CaTa2O6 (calcium metatantalate) in Pm-3, (100) face by r2SCAN+rVV10 (remark: the crystal distorts in a learned potential) => EA (semi-local DFT) 4.12 eV, ionisation energy I at the semilocal level 7.13 eV